First-principles data

Compound, Symmetry, Theory, Result
V5Mn4Fe, P4/mmm, r2SCAN, interband ε2 (0.5 eV) 42; interband ε2 (0.75 eV) 33; interband ε2 (1 eV) 31; interband ε2 (1.25 eV) 21; interband ε2 (1.5 eV) 19; interband ε2 (2 eV) 19
Ba2PdGe, Amm2, r2SCAN, interband ε2 (3 eV) 11; interband ε2 (5 eV) 4.4
MgAu6Ge2, C2/m, r2SCAN, interband ε2 (3 eV) 12; interband ε2 (5 eV) 5.2
Mg3Hf2, R-3m, r2SCAN, interband ε2 (0.5 eV) 66; interband ε2 (0.75 eV) 79; interband ε2 (1 eV) 69; interband ε2 (1.25 eV) 56; interband ε2 (1.5 eV) 41; interband ε2 (2 eV) 26